DFT results

Within ωB97M-V//PBE0-D3(BJ), the gas-phase reaction CH3CH2N(CH3)CH3 → N(CH3)2 + C2H5 is found to have a molar reaction enthalpy at 298 K of 323.8 kJ mol⁻¹.

Within r2SCAN+rVV10, wurtzite ZnO:Ga with 4.17% cation-site substitution and 2.08% of cation sites vacant for charge compensation (σ = 0, Zn45Ga2O48 SQS (one configuration), homogeneous P reversal, wurtzite → h-BN-like → inverted wurtzite) (remark: this method missed its lab check; real films switch at far lower fields) is found to have an intrinsic coercive field for forward switching, from the steepest slope of the energy path of 16.6 MV/cm and an intrinsic switching field from the maximum slope of the energy path, backward of 14.9 MV/cm.

a single Na adatom on Rh(110) was studied in transition-state theory on RPBE with PBEsol's prefactor (remark: the same calculation in r2SCAN+rVV10 missed its lab check on barriers), where its adatom hop rate per path along the second-easiest diffusion direction at 25 °C equals 200000 s⁻¹, its adatom hop rate per path along the second-easiest diffusion direction at 100 °C equals 5.6e+06 s⁻¹, its adatom hop rate per path along the second-easiest diffusion direction at 250 °C equals 2.4e+08 s⁻¹ and its adatom hop rate per path along the second-easiest diffusion direction at 400 °C equals 2e+09 s⁻¹.

A Zn atom (bonded to 4 O; 3.52 Å from the defect) at interstitial H (charge -1; as H on metal; nearest metals Zn at 1.7 Å, In at 1.8 Å, In at 2.8 Å, In at 2.8 Å and Ga at 3.4 Å) in amorphous InGaZnO_x (In/Ga/Zn molar ratio 3/1/2) was studied in LAK on r2SCAN geometries (remark: such values missed their lab check; a learned potential made the glass; usually not the lowest form at this charge), where its ⁶⁷Zn quadrupolar coupling constant C_Q equals -17.3 MHz.

Within LAK on r2SCAN geometries, heavily O-doped 4H-SiC (P6_3mc) with 2.78% substitution on the Si sublattice (1.3×10²¹ cm⁻³) (neutral dopants in a periodic cell, on a hexagonal site adjacent to 4 C, pure-host r2SCAN lattice, site symmetry m, spin-orbit coupling excluded) (remark: not checked against measurements; another form is close in energy, and other methods may prefer it) is found to have a theoretical mean energy of the 2nd-lowest spin-majority impurity band within the band gap above the VB edge of 0.55 eV, a theoretical minimum energy of the second-lowest majority-spin defect band within the gap, measured from the valence-band edge of 0.36 eV, a theoretical upper edge of the second-lowest majority-spin in-gap impurity band relative to the VBM of 0.82 eV, a filling of the second-lowest majority-spin impurity band in the gap of 100 %, a fraction of the second-lowest majority-spin impurity band in the gap localized on O of 21 % and a proportion of the second-lowest in-gap impurity band localised on the neighbours of O (majority spin) of 46 %.

the aqueous cleavage of the Zr-O bond of Zr(OH)3-OZr(OH)3 (a cluster model of ZrO2) by OH⁻ (4 further explicit waters, etchant at 1 mol/L, hydrolysis) was studied in PBE0-D3(BJ)/SMD//B3LYP-D4 (remark: this method missed its lab check; includes the metal's uptake of water; the metal may hold too few waters; forms with a further bridge, which can be much lower, were left out), where its Gibbs free energy of association of the separated reactants into the reactant complex at 25 °C equals -88.2 kJ mol⁻¹, its G(TS) − ΣG(isolated reactants) for Zr–O bond cleavage at 25 °C equals -51.4 kJ mol⁻¹ and its relative Gibbs energy of the post-reaction complex (25 °C, separated reactants as zero) equals -75.5 kJ mol⁻¹.

Within r2SCAN+rVV10//rev-vdW-DF2, dissociation of adsorbed Si2H6 into 2 SiH3* on Si-terminated tetragonal WSi2(112) precovered with 16.9 F atoms nm⁻² (lateral cell area: 1.24 nm²) (remark: not checked against measurements; the surface itself rearranges; the layer rearranges into a lower form than its reference; the layer rearranges into a higher form than its reference, and a lower one may exist; the layer has a lower arrangement that the search missed; may include a further rebuilding of the surface) is found to have a reaction energy relative to isolated adsorbed species, without coadsorbate interactions of 0.73 eV.

An O atom (bonded to 1 In and 2 Ga at 1.83 to 2.28 Å) in amorphous InGaZnO_x (In/Ga/Zn molar ratio 1/2/1) (no defects, quench #8) was studied in r2SCAN with semicore states (remark: such values missed their lab check; a learned potential made the glass), where its ¹⁷O quadrupolar coupling constant C_Q equals 4.56 MHz.

Within r2SCAN, Fe on Hf's site in Hf (space group P63/mmc) is found to have a local magnetic moment on Fe of 3.14 μ_B, a relaxation volume of -9.0 Å³ and a shortest Fe-Hf interatomic distance of 3.07 angstrom.

the aqueous conversion of [Hf(C9H6NO)(OH)(H2O)5]²⁺ (dodecahedral, singlet, ligand bound by 1 phenolic O and 1 ring N) to [Hf(C9H7NO)(OH)2(H2O)4]²⁺ (capped trigonal prismatic, singlet, ligand bound by 1 phenolic O, protonated at ring N) (balanced by liquid water; ligand, in any protonation state: 8-hydroxyquinolinate) was studied in PBE0-D3(BJ)/SMD//B3LYP-D4 with no outer waters (remark: not checked against measurements), where its standard Gibbs energy change at 25 °C equals -5.4 kJ mol⁻¹.

A C atom (bonded to 3 H and N; one of 6 alike) of intact adsorbed ZrCp(NMe2)3 on clean (110) surface of tungsten (surface concentration Γ = 0.88 nm⁻²) was studied in r2SCAN on r2SCAN+rVV10 geometries (remark: partly dissociated, with a bond stretched by over 18%), where its initial-state Bader charge of C (no core hole) equals 0.27 e, its atoms-in-molecules (AIM) charge on C with the core vacancy present and its charge counted equals -0.81 e, its change in adsorbate Bader electron population from the ground state to the core-hole state (overestimates electron transfer) equals 0.63 and its highest minus lowest initial-state C 1s core-level shift (CLS) among like atoms equals 0.46 eV.

A C atom (in C5MoO5; bonded to O and Mo, and to 3 Co of the surface) of the adsorbed product of the step Mo(CO)6 → Mo(CO)5* + CO* on clean (0001) surface of cobalt (surface concentration Γ = 1.19 nm⁻²) was studied in r2SCAN on r2SCAN+rVV10 geometries (remark: the product may have lower forms), where its initial-state Bader charge of C (no core hole) equals 0.41 e, its atoms-in-molecules (AIM) charge on C with the core vacancy present and its charge counted equals -0.25 e, its C atomic spin moment (ground state) equals -0.07 μ_B, its m_spin at the C site (core hole present) equals -0.16 μ_B and its change in adsorbate Bader electron population from the ground state to the core-hole state (overestimates electron transfer) equals 1.08.